Simulation summary

compound; symmetry; case; functional; remark; result
diamond cubic Si; #227; zinc-lithium pair (Zn_Si–Li_i), charge -1, C3v symmetry, atom: the defect's Li, with 1 Zn and 9 Si as neighbours; RPBE at r²SCAN's lattice; -; largest wavenumber from the one-atom partial Hessian (rest of the 64-site supercell frozen, one k-point) 435 1/cm
wurtzite-structure AlN containing 4.17 at.% calcium and 4.17 at.% hafnium relative to total cations; -; 0 GPa, Al44Ca2Hf2N48 quasirandom supercell, single configuration; HSE06; -; longitudinal acoustic velocity along c (open circuit) 9.86 km s⁻¹
the gas-phase dissociation HfCl3(OAc)⁺ → HfCl3 + OAc⁺ (rearranged); -; -; ωB97M-V//ωB97X-D3(BJ); not checked against measurements; energy change on dissociation at 0 K 3.03 eV
reaction Ta(O)H2(g) + e⁻ → TaH2(g) + O⁻(g); -; -; ωB97M-V//ωB97X-D3(BJ); "not checked against measurements; a ground state's spin is unsure"; thermochemical onset at 0 K 6.93 eV
solute Ta atom at the coincidence boundary between the (0001) faces of Ru and Ti; -; area per solute 1.01 nm², surface cell ratio 16:13, relative rotation 13.9°, residual Ti strain 2.2% / 2.2%; PBEsol; "the same calculation in r2SCAN missed its lab check; an idealized interface, with no sites tried inside the Ti; the conductor would break within itself first"; Rice-Wang ΔW_sep per solute, solute retained on the cleaved Ru surface (< 0 embrittling) -0.23 eV
adsorbate-free IrO2(110); -; etch step CH3F(g) → CH3 (on 1 O) + F (on 1 Ir) (CH3F breaking its C-F bond), 1.20 nm² supercell; transition-state theory on r²SCAN+rVV10; "not checked against measurements; a lower path may exist; a structure isn't fully relaxed"; "log10 of the rate per empty site in s⁻¹ for gas-phase reactant at 1 Torr crossing the barrier at 250 °C -1.0; log10 of the rate per empty site in s⁻¹ for gas-phase reactant at 1 Torr crossing the barrier at 600 °C 0.6; log10 of the first-order rate constant in s⁻¹ for reaction of the adsorbed reactant at 25 °C -10.7; log10 of the first-order rate constant in s⁻¹ for reaction of the adsorbed reactant at 250 °C -0.5; log10 of the first-order rate constant in s⁻¹ for reaction of the adsorbed reactant at 600 °C 5.0"
amorphous mixed oxide of indium, gallium and zinc in the atomic proportions 1:3:6; -; "O atom (neighbours Ga at 1.81 Å (which has 4 O), Ga at 1.85 Å (3 O), Zn at 2.00 Å (4 O); 2.78 Å from the defect) at an O vacancy (charge +1; the missing O was bonded to 1 In, 2 Ga and 1 Zn; nearest metals Ga at 1.7 Å, Zn at 2.2 Å, In at 2.6 Å, Ga at 2.8 Å and Ga at 3.1 Å)"; HSE06 on r²SCAN geometries; "a learned potential made the glass; this form is never the stable one in HSE06"; "s-orbital spin population in the atom's PAW sphere 0.004 electrons; α minus β p-electron population in the atom's PAW sphere 0.043 electrons"
Rh⁺ + OH + 2e⁻ product channel in the electron ionization of gas-phase Rh(OH); -; -; r²SCAN-D4//ωB97X-D3(BJ); "not checked against measurements; an atom's spin-orbit lowering may be too small"; thermochemical onset at 0 K 10.76 eV
clean Ru(0001); -; "reaction Hf(OiPr)4 → C12H27HfO4* + H* (by C-H scission; Hf(OiPr)4 = tetraisopropoxohafnium) at a full inhibitor layer of aniline (bound by aniline → C6H6N* + ½ H2; 1.9 per nm²), surface cell area 1.57 nm²"; rev-vdW-DF2//r²SCAN+rVV10; not checked against measurements; ΔE, separated reactants → adsorbed products -1.15 eV
amorphous mixed oxide of indium, gallium and zinc in the atomic proportions 1:3:2; -; "O atom (neighbours Ga at 1.89 Å (which has 4 O), Zn at 1.97 Å (4 O), Ga at 2.01 Å (5 O), In at 2.23 Å (5 O); 3.13 Å from the defect) at an O vacancy (charge +2; the missing O was bonded to 2 In and 1 Zn; nearest metals In at 2.2 Å, In at 2.5 Å, Zn at 2.7 Å, Ga at 3.4 Å and Ga at 3.5 Å)"; LAK on r²SCAN geometries; "such values missed their lab check; a learned potential made the glass; includes a lasting rearrangement of the glass"; "¹⁷O C_Q -1.88 MHz; asymmetry parameter η of the electric field gradient tensor 0.57"
zinc blende InP; -; vacancy on the phosphorus sublattice (V_P), charge +2, spin 1/2, about C3v symmetry, nucleus: P with 4 In at 2.51 to 2.59 Å, 2.51 Å from the atom with the most spin, mean of 3 alike; DD-PBE0 on HSE06 geometries; this charge is never the stable one; site spin magnetisation (Voronoi-cell integration) 0.020 electrons
α-cristobalite SiO2(101) with 4.9 single silanols per nm²; -; "C atom (in C4H13N2OZr; bonded to 3 H and N; C-N 1.47 Å; one of 3 alike) of the adsorbed product of the step O-Zr(NMe2)3* + H2O → O-Zr(NMe2)2(OH)* + HNMe2 (earlier: Zr(NMe2)4 binds at O-H and loses NMe2 as HNMe2), coverage 0.61 per nm²"; r²SCAN ΔSCF on r²SCAN+rVV10 geometries; "its lab check passed, but had no case like this; the product may have lower forms"; C 1s core ionization energy (relative to the vacuum level of the surface with no adsorbate, calibrated using one experimental peak) 291.04 eV